1. Be₂Ta (Fd-3m): GGA-PBEsol cell volume per atom 11.3 Å^3/atom
2. Sn₄GeS₄Se₆ (P3m1): rev-vdW-DF2 cell volume per atom 24.2 Å^3/atom
3. SnV₂TiS₈ (P2/m): HSE06+D3(BJ) cell volume per atom 18.5 Å^3/atom
4. HfZr₄SiN₂ (P-6m2): r2SCAN+SOC cell volume per atom 16.7 Å^3/atom